DFT results

[GGA-PBEsol] Mn5Ni(10-10) surface (P-62m), 7.4 Å film (remark: doubtful): DOS within ~0.2 eV of EF = 0.982 states/eV per atom, spin polarization near the Fermi level = 14.99 %, largest local spin magnetic moment μ_spin = 3.461 μB
[GGA-PBEsol] MgTiZn(001) surface (P4/nmm), 10.3 Å film: surface energy σ = 0.8 J m-2